{"compound": "monoclinic HfTaS2Te2", "space_group": "P2/m", "system": "two-dimensional (2D) nanosheet, 1 layer", "method": "r2SCAN+D3(BJ)", "density of states within about 0.2 eV of the Fermi energy [states/eV per atom]": 0.503}
{"compound": "ilmenite-type MgGeO3", "space_group": "R-3", "system": "(0001) surface, 18.6 Å film", "method": "HSE06@PBE", "CBM depth below vacuum [eV]": 1.8}